r2SCAN meta-GGA run on Cu₃PS₄ (P4̄3m, #215), V(Cu)×, 32-atom cell finished: mean density of states in a window of roughly ±0.4 eV centred on EF = 0.358 states/eV per atom
vdW-DF3-opt2 run on ordered Cd₀.₂₅Zn₀.₇₅Te (Pmm2, #25), V(Te)× (next to 2 Cd and 2 Zn), 32-atom cell, from the pure elements (remark: doubtful: it includes the strain energy of another functional's geometry) finished: defect formation enthalpy ΔHf = 2.08 eV
r2SCAN meta-GGA run on C₄HfMoZr₂ (R3m, #160) finished: volume = 12.1 Å³/atom
DFT-LDA run on (112̄0)-oriented CdSe₃Zn₂ surface (P3m1, #156), 6.1 Å film (remark: doubtful: it includes the strain energy of another functional's geometry) finished: E_surf = 0.48 J m⁻²